Formula & Space group & Theory & E_f [eV atom⁻¹] \\
\hline
AsSe2 & C2, monoclinic & r²SCAN+rVV10 & -0.10 \\
Lu3O4 & C2/c, monoclinic & r²SCAN & -3.62 \\
LiCa3RuO6 & R-3c, rhombohedral & HSE06 & -2.33 \\
Hf3V8Mn & P-4m2, tetragonal & r²SCAN & 0.05 \\